Computed values

MACE-MPA-0 (machine-learned potential) gives NiPt2CoSi4 (space group Pm, No. 6) a Hill-averaged shear modulus GH of 80.80 GPa, a polycrystalline Young's modulus (Hill) of 211.5 GPa, a Poisson's ratio (Hill) of 0.309, a longitudinal sound speed in the polycrystalline material of 5.546 km s⁻¹, a transverse sound velocity vt of the polycrystalline aggregate of 2.917 km s⁻¹ and a ΘD (elastic) of 407.3 K. MACE-MPA-0+D3(BJ) (machine-learned potential) gives ZrGeO4 (space group P21/c) a Hill-averaged shear modulus GH of 97.19 GPa, a polycrystalline Young's modulus (Hill) of 249.4 GPa, a Poisson's ratio (Hill) of 0.283, a longitudinal sound speed in the polycrystalline material of 7.567 km s⁻¹, a transverse sound velocity vt of the polycrystalline aggregate of 4.163 km s⁻¹ and a ΘD (elastic) of 616.6 K.